With SevenNet-0 (machine-learned potential), we obtain for intermetallic LiNi$_3$Cu$_3$Sn (No. 38) (-1.6% biaxial strain in the (100) plane) an E$_{strain}$ of 4.420 meV atom⁻¹ and a mean biaxial stress (tension positive) of -3.757 GPa.

Calculations on hafnium titanium vanadium nitride (HfTi$_2$V$_3$N$_6$) (No. 12) (+1% uniaxial strain along [001]) with GFN1-xTB (tight binding) (remark: doubtful: it relaxed to a cell whose proportions differ from the given one's by over 8%) yield an E$_{strain}$ of 0.795 meV atom⁻¹ and a uniaxial stress (+ tensile, − compressive) of 2.482 GPa.

Calculations on Sr$_2$MgB$_2$O$_6$ (No. 12) (-1.5% biaxial strain in the (010) plane) with DFT-PBE yield an E$_{strain}$ of 3.799 meV atom⁻¹ and a mean biaxial stress (tension positive) of -3.236 GPa.

Calculations on Ga2AlPAs2 (P3m1) (+1.2% uniaxial strain along [0001]) with PW91 yield an E$_{strain}$ of 1.305 meV atom⁻¹ and a uniaxial stress (+ tensile, − compressive) of 1.544 GPa.

Calculations on Na$_2$Zn$_2$SiSe (No. 99) (+3% biaxial strain in the (001) plane) with PET-OMAD-S (machine-learned potential) yield an E$_{strain}$ of 7.902 meV atom⁻¹ and a mean biaxial stress (tension positive) of 2.013 GPa.

With CHGNet 0.3.0+D3(BJ) (machine-learned potential), we obtain for Ruddlesden-Popper dibarium stannate (-3.6% biaxial strain in the (001) plane) an E$_{strain}$ of 25.19 meV atom⁻¹ and a mean biaxial stress (tension positive) of -7.609 GPa.

Calculations on barium zirconium titanium oxide (Ba$_2$ZrTiO$_6$) (No. 123) (+3% biaxial strain in the (001) plane, other dimensions held) with PET-OMAD-S+D3(BJ) (machine-learned potential) yield an E$_{strain}$ of 28.11 meV atom⁻¹ and a mean biaxial stress (tension positive) of 10.38 GPa.

With SevenNet-l3i5 (machine-learned potential), we obtain for sodium chromium nitride (NaCrN$_2$) (No. 122) (-1.6% biaxial strain in the (001) plane) an E$_{strain}$ of 1.566 meV atom⁻¹ and a mean biaxial stress (tension positive) of -1.169 GPa.

Calculations on CuGaAsCl (No. 24) (-0.8% biaxial strain in the (100) plane) with DFT-PBE yield an E$_{strain}$ of 0.551 meV atom⁻¹ and a mean biaxial stress (tension positive) of -0.411 GPa.

With MACE-MPA-0 (machine-learned potential), we obtain for copper indium aluminum oxide (Cu$_2$InAlO$_4$) (No. 10) (-1.6% biaxial strain in the (001) plane) an E$_{strain}$ of 5.094 meV atom⁻¹ and a mean biaxial stress (tension positive) of -4.260 GPa.

With MACE-MPA-0 (machine-learned potential), we obtain for Cd2In3GaO8 (R-3m) (+1.6% biaxial strain in the (0001) plane) an E$_{strain}$ of 5.202 meV atom⁻¹ and a mean biaxial stress (tension positive) of 3.698 GPa.

Calculations on tantalum niobium oxide (TaNbO$_5$) (No. 25) (+3.38% shear strain between [100] and [001]) with CHGNet 0.3.0+D3(BJ) (machine-learned potential) yield an E$_{strain}$ of 1.831 meV atom⁻¹ and a shear stress τ of 1.242 GPa.

Calculations on WMoS2Se2 (P-6m2) (+0.5% uniaxial strain along [1-100]) with PET-OMat-S+D3(BJ) (machine-learned potential) yield an E$_{strain}$ of 0.272 meV atom⁻¹ and a uniaxial stress (+ tensile, − compressive) of 0.932 GPa.

Calculations on scandium thallium sulfide (ScTlS$_2$) (No. 194) (-1.2% biaxial strain in the (10-10) plane) with PET-OMat-S (machine-learned potential) yield an E$_{strain}$ of 2.257 meV atom⁻¹ and a mean biaxial stress (tension positive) of -1.287 GPa.

With DFT-PBE, we obtain for lanthanum yttriate (LaYO$_3$) (No. 156) (-2.25% uniaxial strain along [1-100]) an E$_{strain}$ of 0.926 meV atom⁻¹ and a uniaxial stress (+ tensile, − compressive) of -1.039 GPa.

Calculations on SnGeSi (No. 8) (-1.6% biaxial strain in the (001) plane) with MACE-MPA-0 (machine-learned potential) yield an E$_{strain}$ of 3.802 meV atom⁻¹ and a mean biaxial stress (tension positive) of -1.488 GPa.

With PET-OMat-S (machine-learned potential), we obtain for potassium bromoplatinite (K$_2$PtBr$_4$) (No. 123) (+1.6% biaxial strain in the (001) plane) an E$_{strain}$ of 1.314 meV atom⁻¹ and a mean biaxial stress (tension positive) of 0.348 GPa.

With MACE-MPA-0 (machine-learned potential), we obtain for HfTiV2Si4 (Pm) (+1.5% shear strain between [100] and [010]) an E$_{strain}$ of 0.971 meV atom⁻¹ and a shear stress τ of 1.437 GPa.

With LAK, we obtain for Zn2SSe (P-4m2) (+1.5% biaxial strain in the (001) plane) an E$_{strain}$ of 1.915 meV atom⁻¹ and a mean biaxial stress (tension positive) of 0.925 GPa.

Calculations on hafnium zirconate (HfZrO$_4$) (No. 7) (+0.8% biaxial strain in the (001) plane) with PET-OMAD-S (machine-learned potential) yield an E$_{strain}$ of 1.759 meV atom⁻¹ and a mean biaxial stress (tension positive) of 3.295 GPa.

With PET-OMAD-S+D3(BJ) (machine-learned potential), we obtain for 33R-carborundum (-0.8% uniaxial strain along [0001]) an E$_{strain}$ of 1.060 meV atom⁻¹ and a uniaxial stress (+ tensile, − compressive) of -4.246 GPa.

Calculations on hafnium zirconium oxide (HfZr$_3$O$_8$) (No. 121) (+1.5% biaxial strain in the (001) plane) with DFT-PBE yield an E$_{strain}$ of 8.154 meV atom⁻¹ and a mean biaxial stress (tension positive) of 7.619 GPa.

With PET-OMat-S (machine-learned potential), we obtain for cubic LaAlO3 (Pm-3m) (+0.8% uniaxial strain along [111]) an E$_{strain}$ of 0.774 meV atom⁻¹ and a uniaxial stress (+ tensile, − compressive) of 2.783 GPa.

With DFT-PBEsol, we obtain for barium mercury copper oxide (Ba$_2$HgCuO$_4$) (No. 123) (+2.4% biaxial strain in the (100) plane, other dimensions held) (remark: doubtful) an E$_{strain}$ of 9.167 meV atom⁻¹.